At the DFT-r2SCAN level, Sr3Ta2O3S4 (space group P63) (on the lattice of Ba3Ta2O3S4) shows a mean nearest-neighbour (NN) spacing of 2.316 Å and a mean Sr-site bond distance (CN = 2) of 2.601 Å. According to DFT-PBEsol, Ce2S2Te (space group P-3m1) (at the lattice parameters of Lu2S2Te) has a mean nearest-neighbour (NN) spacing of 2.746 Å and a mean Ce-site bond distance (CN = 4) of 2.680 Å. At the DFT-HSE06 level, MgSc2O4 (space group Cmce) (at the lattice parameters of MgLu2O4) shows a mean nearest-neighbour (NN) spacing of 1.999 Å and a mean Sc-site bond distance (CN = 4) of 2.057 Å. At the DFT-r2SCAN level, Ni2AgCuAl6 (space group P3m1) (shear strain of +4.5% between the [0001] and [11-20] directions) shows a mean nearest-neighbour (NN) spacing of 2.405 Å, a shortest Cu nearest-neighbour distance of 2.425 Å and a d_max from Cu to its first coordination shell of 2.923 Å. At the DFT-r2SCAN level, Co2HfSi2 (space group I4/mmm) (+3% [110] uniaxial strain, lateral dimensions fixed) shows a mean nearest-neighbour (NN) spacing of 2.363 Å, a shortest Co nearest-neighbour distance of 2.237 Å and a d_max from Co to its first coordination shell of 2.237 Å. At the DFT-r2SCAN level, Ti6RuTeSe (space group P-6) (at the lattice parameters of Zr6RuTeSe) shows a mean nearest-neighbour (NN) spacing of 2.742 Å and a mean distance between the Ti site and its first-shell neighbors of 3.138 Å. According to DFT-PBEsol, RuCo2Ni (space group Cm) (+4.5% equibiaxial strain in (010), other strain components zero) has a mean nearest-neighbour (NN) spacing of 2.509 Å, a shortest Co nearest-neighbour distance of 2.509 Å and a d_max from Co to its first coordination shell of 2.638 Å. At the DFT-r2SCAN level, Pt2NiCuAl6 (space group P3m1) (at the lattice parameters of Pt2NiAgAl6) shows a mean nearest-neighbour (NN) spacing of 2.502 Å and a mean Cu-site bond distance (CN = 11) of 2.651 Å. According to DFT-HSE06, MgSn5Se6 (space group C2/m) (shear strain of +3.6% between the [100] and [010] directions) has a mean nearest-neighbour (NN) spacing of 2.824 Å, a shortest Se nearest-neighbour distance of 2.734 Å and a d_max from Se to its first coordination shell of 3.306 Å. At the DFT-r2SCAN level, Tc3Si2Te6 (space group P-31c) (at the lattice parameters of Mn3Si2Te6) shows a mean nearest-neighbour (NN) spacing of 2.599 Å. At the r2SCAN+D3(BJ) level, GeSn3S6Te2 (space group P3m1) (shear strain of +3.38% between the [11-20] and [1-100] directions) shows a mean nearest-neighbour (NN) spacing of 2.584 Å, a shortest Ge nearest-neighbour distance of 2.447 Å and a d_max from Ge to its first coordination shell of 2.567 Å. At the DFT-PBEsol level, KV2S2O (space group P4/mmm) (+1.6% equibiaxial strain in (001), other strain components zero) shows a mean nearest-neighbour (NN) spacing of 2.377 Å, a shortest K nearest-neighbour distance of 3.362 Å and a d_max from K to its first coordination shell of 3.966 Å. According to DFT-HSE06, Li2CdSTe (space group P3m1) (+4.5% equibiaxial strain in (0001), other strain components zero) has a mean nearest-neighbour (NN) spacing of 2.680 Å, a shortest Cd nearest-neighbour distance of 2.544 Å and a d_max from Cd to its first coordination shell of 2.838 Å. According to DFT-r2SCAN, ScGa2AlN4 (space group Pm) (+2.25% shear strain between [100] and [010]) has a mean nearest-neighbour (NN) spacing of 1.931 Å, a shortest Sc nearest-neighbour distance of 2.028 Å and a d_max from Sc to its first coordination shell of 2.140 Å. According to DFT-r2SCAN, Ba2Ag2Zn4GaPb (space group C2) (-2.4% [010] uniaxial strain, lateral dimensions fixed) has a mean nearest-neighbour (NN) spacing of 2.778 Å, a shortest Ga nearest-neighbour distance of 2.480 Å and a d_max from Ga to its first coordination shell of 2.615 Å. According to DFT-r2SCAN, Ba2Ni4Zn3Ga (space group P-4m2) (at the lattice parameters of Ba2Au4Zn3Ga) has a mean nearest-neighbour (NN) spacing of 2.554 Å and a mean distance between the Ni site and its first-shell neighbors of 2.504 Å. According to DFT-PBEsol, NaCu2AsSe4 (space group P-42m) (on the lattice of AgCu2AsSe4) has a mean nearest-neighbour (NN) spacing of 2.494 Å and a mean Na-site bond distance (CN = 6) of 2.793 Å. At the r2SCAN+D3(BJ) level, C12Br8N4S2 (space group C2/m) (on the lattice of C12Cl8N4S2) shows a mean nearest-neighbour (NN) spacing of 1.550 Å and a mean distance between the Br site and its first-shell neighbors of 1.871 Å. According to DFT-r2SCAN, Rb2N2F (space group C2/m) (+2.4% shear strain between [001] and [010]) has a mean nearest-neighbour (NN) spacing of 2.147 Å, a shortest Rb nearest-neighbour distance of 2.797 Å and a d_max from Rb to its first coordination shell of 3.205 Å. According to DFT-HSE06, SnHg3Se4 (space group I-42m) (+2% [100] uniaxial strain, lateral dimensions fixed) has a mean nearest-neighbour (NN) spacing of 2.732 Å, a shortest Sn nearest-neighbour distance of 2.899 Å and a d_max from Sn to its first coordination shell of 2.899 Å. At the DFT-r2SCAN level, In5Al3N4As4 (space group R3m) (on the lattice of Ga5Al3N4As4) shows a mean nearest-neighbour (NN) spacing of 2.159 Å and a mean In-site bond distance (CN = 4) of 2.243 Å. According to DFT-r2SCAN, PdNiGe2 (space group P21/m) (-3.6% [001] uniaxial strain, lateral dimensions fixed) has a mean nearest-neighbour (NN) spacing of 2.372 Å, a shortest Pd nearest-neighbour distance of 2.483 Å and a d_max from Pd to its first coordination shell of 2.876 Å. At the DFT-HSE06 level, BaPb2Te3 (space group P-3m1) (+1% equibiaxial strain in (0001), other strain components zero) shows a mean nearest-neighbour (NN) spacing of 3.340 Å, a shortest Pb nearest-neighbour distance of 3.311 Å and a d_max from Pb to its first coordination shell of 3.312 Å. At the DFT-r2SCAN level, Pb4Si3 (space group R3m) (on the lattice of Sn4Si3) shows a mean nearest-neighbour (NN) spacing of 2.599 Å and a mean Pb-site bond distance (CN = 4) of 2.722 Å. At the DFT-PBEsol level, Cu2TeS (space group Cmc21) (on the lattice of Ag2TeS) shows a mean nearest-neighbour (NN) spacing of 2.352 Å and a mean distance between the Cu site and its first-shell neighbors of 2.696 Å. According to DFT-PBEsol, MnTiVO4 (space group Cm) (+1.6% equibiaxial strain in (010), other strain components zero) has a mean nearest-neighbour (NN) spacing of 1.998 Å, a shortest O nearest-neighbour distance of 1.970 Å and a d_max from O to its first coordination shell of 2.146 Å. According to DFT-r2SCAN, Ta8NbV5 (space group Pm) (-3% [100] uniaxial strain, lateral dimensions fixed) has a mean nearest-neighbour (NN) spacing of 2.623 Å, a shortest Nb nearest-neighbour distance of 2.630 Å and a d_max from Nb to its first coordination shell of 2.841 Å. According to HSE06+D3, ReMoVSe5Te (space group Cm) (shear strain of +3.6% between the [010] and [100] directions) has a mean nearest-neighbour (NN) spacing of 2.483 Å, a shortest Re nearest-neighbour distance of 2.475 Å and a d_max from Re to its first coordination shell of 2.492 Å. According to DFT-r2SCAN, In2Te (space group Fmm2) (+1.8% shear strain between [100] and [010]) has a mean nearest-neighbour (NN) spacing of 3.089 Å, a shortest In nearest-neighbour distance of 3.089 Å and a d_max from In to its first coordination shell of 3.218 Å. At the DFT-r2SCAN level, Ca5In4Al (space group P4/mmm) (at the lattice parameters of Ca5Mg4Al) shows a mean nearest-neighbour (NN) spacing of 3.382 Å and a mean distance between the In site and its first-shell neighbors of 3.546 Å. At the DFT-r2SCAN level, MnPt6In (space group P4/mmm) (+1.8% shear strain between [110] and [001]) shows a mean nearest-neighbour (NN) spacing of 2.759 Å, a shortest Pt nearest-neighbour distance of 2.743 Å and a d_max from Pt to its first coordination shell of 2.876 Å. According to DFT-r2SCAN, Cu3Mo13 (space group Amm2) (at the lattice parameters of Ti3Mo13) has a mean nearest-neighbour (NN) spacing of 2.682 Å and a mean Cu-site bond distance (CN = 14) of 2.909 Å.